First-principles data

Formula & Space group & System & Theory & Remark & Result \\
\hline
intermetallic RuRhPtAl$_3$ & Amm2, No. 38 & +3% biaxial strain in the (001) plane & PET-OMAD-S (machine-learned potential) & - & energy relative to the unstrained cell 23.02 meV/atom; mean in-plane stress, positive in tension 8.672 GPa \\
CrB-type YSi & - & +3% biaxial strain in the (100) plane, other dimensions held & MACE-MPA-0 (machine-learned potential) & - & energy relative to the unstrained cell 21.28 meV/atom; mean in-plane stress, positive in tension 4.990 GPa \\
SnPbGe$_2$Si$_8$ & P1, No. 1 & +2.4% biaxial strain in the (010) plane, other dimensions held & DFT (LDA) & - & energy relative to the unstrained cell 14.80 meV/atom; mean in-plane stress, positive in tension 4.261 GPa \\
primitive-mixed CuAu Cu$_2$ZnSnS$_4$ & - & -2.4% biaxial strain in the (001) plane & DFT-r2SCAN & - & energy relative to the unstrained cell 6.643 meV/atom; mean in-plane stress, positive in tension -2.293 GPa \\
ordered MoS$_{0.25}$Te$_{1.75}$ & P3m1, No. 156 & -3% uniaxial strain along [0001] & rVV10 & - & energy relative to the unstrained cell 4.104 meV/atom; uniaxial stress, positive in tension -1.844 GPa \\
ordered Cd$_{0.5}$Zn$_{0.5}$S$_{0.5}$Se$_{0.5}$ & Pmm2, No. 25 & +1.2% biaxial strain in the (001) plane & MACE-MPA-0 (machine-learned potential) & - & energy relative to the unstrained cell 1.122 meV/atom; mean in-plane stress, positive in tension 0.596 GPa \\
Ga2AlBN4 & P-42m & +1.5% biaxial strain in the (001) plane & SOGGA & - & energy relative to the unstrained cell 4.321 meV/atom; mean in-plane stress, positive in tension 4.883 GPa \\
Pb4SSe2Te & P2/m & +0.8% biaxial strain in the (001) plane & DFT-PBEsol & - & energy relative to the unstrained cell 0.711 meV/atom; mean in-plane stress, positive in tension 0.504 GPa \\
Ag$_3$TaSSe$_3$ & R3m, No. 160 & -2.25% biaxial strain in the (0001) plane & DFT-PBEsol & - & energy relative to the unstrained cell 3.107 meV/atom; mean in-plane stress, positive in tension -0.763 GPa \\
NaAlSe2 & C2/c & +1.6% biaxial strain in the (001) plane, other dimensions held & DFT (LDA) & doubtful: it relaxed to a cell whose proportions differ from the given one's by over 8% & energy relative to the unstrained cell 1.932 meV/atom; mean in-plane stress, positive in tension 0.767 GPa \\
ordered BeSn$_{0.5}$Si$_{0.5}$P$_2$ & I$\bar{4}$, No. 82 & +2% biaxial strain in the (001) plane & MACE-MPA-0 (machine-learned potential) & - & energy relative to the unstrained cell 5.240 meV/atom; mean in-plane stress, positive in tension 2.237 GPa \\
ordered Sr$_{0.5}$Ca$_{0.5}$O & I4$_1$/amd, No. 141 & +3% uniaxial strain along [110] & MACE-MPA-0 (machine-learned potential) & - & energy relative to the unstrained cell 6.321 meV/atom; uniaxial stress, positive in tension 4.194 GPa \\
ordered Si$_{0.5}$Ge$_{0.5}$O$_2$ & P1, No. 1 & +1% biaxial strain in the (100) plane, other dimensions held & DFT-r2SCAN & - & energy relative to the unstrained cell 0.734 meV/atom; mean in-plane stress, positive in tension 0.847 GPa \\
rutile SnO$_2$ & - & +3% biaxial strain in the (100) plane, other dimensions held & rigid-ion Morse (force field) & - & energy relative to the unstrained cell 30.85 meV/atom; mean in-plane stress, positive in tension 12.85 GPa \\
ordered Hf$_{0.5}$Zr$_{0.5}$O$_2$ & Cmmm, No. 65 & +1.5% biaxial strain in the (100) plane, other dimensions held & DFT-PBEsol & - & energy relative to the unstrained cell 9.777 meV/atom; mean in-plane stress, positive in tension 8.306 GPa \\
GeSi$_2$ & P$\bar{3}$m1, No. 164 & +3% biaxial strain in the (0001) plane, other dimensions held & Tersoff (force field) & - & energy relative to the unstrained cell 24.79 meV/atom; mean in-plane stress, positive in tension 5.957 GPa \\
barium tantalum oxide Ba$_2$Ta$_2$O$_7$ & Imma, No. 74 & +3.6% shear strain between [001] and [010] & DFT-PBEsol & - & energy relative to the unstrained cell 5.783 meV/atom; shear stress 3.518 GPa \\
Ga3AlAs3Sb & R3m & +1.2% shear strain between [0001] and [1-100] & DFT (LDA) & - & energy relative to the unstrained cell 0.367 meV/atom; shear stress 0.421 GPa \\
double perovskite LiLa$_2$NbO$_6$ & - & +0.5% biaxial strain in the (001) plane & MACE-MPA-0 (machine-learned potential) & - & energy relative to the unstrained cell 0.298 meV/atom; mean in-plane stress, positive in tension 0.715 GPa \\
aluminum niobium oxide AlNbO$_4$ & Pnc2, No. 30 & +2.4% uniaxial strain along [100], other dimensions held & DFT-PBEsol & - & energy relative to the unstrained cell 6.678 meV/atom; uniaxial stress, positive in tension 8.724 GPa \\
Co$_2$SbAsS$_2$ & P2$_1$, No. 4 & +2% uniaxial strain along [001] & DFT (LDA) & - & energy relative to the unstrained cell 5.647 meV/atom; uniaxial stress, positive in tension 6.043 GPa \\
ordered InTe$_{0.5}$S$_{0.5}$ & Pmn2$_1$, No. 31 & +2% uniaxial strain along [001], other dimensions held & DFT-r2SCAN & - & energy relative to the unstrained cell 3.480 meV/atom; uniaxial stress, positive in tension 1.793 GPa \\
ordered ZnSe$_{0.5}$Te$_{0.5}$ & P$\bar{4}$m2, No. 115 & +1% uniaxial strain along [001] & DFT (LDA) & - & energy relative to the unstrained cell 0.288 meV/atom; uniaxial stress, positive in tension 0.502 GPa \\
In$_5$NP$_3$As & Imm2, No. 44 & -3% uniaxial strain along [100] & GFN1-xTB (tight binding) & - & energy relative to the unstrained cell 4.966 meV/atom; uniaxial stress, positive in tension -2.153 GPa \\
Cu$_2$GaBS$_4$ & I$\bar{4}$, No. 82 & +3% uniaxial strain along [100] & PET-OMAD-S+D3(BJ) (machine-learned potential) & - & energy relative to the unstrained cell 3.513 meV/atom; uniaxial stress, positive in tension 2.513 GPa \\
wurtzite InN & - & -2.4% uniaxial strain along [11-20] & AM05 & - & energy relative to the unstrained cell 4.336 meV/atom; uniaxial stress, positive in tension -3.725 GPa \\
AlB$_4$N$_5$ & Imm2, No. 44 & -1% biaxial strain in the (001) plane & PET-OMat-S+D3(BJ) (machine-learned potential) & - & energy relative to the unstrained cell 2.915 meV/atom; mean in-plane stress, positive in tension -6.933 GPa \\
bismuth niobium oxide BiNbO$_4$ & Cmc2$_1$, No. 36 & +2% biaxial strain in the (001) plane, other dimensions held & DFT-r2SCAN & - & energy relative to the unstrained cell 9.709 meV/atom; mean in-plane stress, positive in tension 5.410 GPa \\
MoRu2Ni2 & I4mm & +4.5% shear strain between [001] and [110] & PET-OMat-S (machine-learned potential) & - & energy relative to the unstrained cell 13.11 meV/atom; shear stress 7.148 GPa \\
potassium sodium titanium telluride K$_2$Na$_2$TiTe$_4$ & C222, No. 21 & -1% biaxial strain in the (100) plane & DFT-PBEsol & - & energy relative to the unstrained cell 0.351 meV/atom; mean in-plane stress, positive in tension -0.150 GPa \\
SnSiGe2 & P-4m2 & -0.75% biaxial strain in the (001) plane & PET-OMat-S (machine-learned potential) & - & energy relative to the unstrained cell 0.859 meV/atom; mean in-plane stress, positive in tension -0.712 GPa \\
Hf3TiO8 & C2/m & -2.4% biaxial strain in the (001) plane & r2SCAN+D3(BJ) & - & energy relative to the unstrained cell 13.84 meV/atom; mean in-plane stress, positive in tension -7.734 GPa \\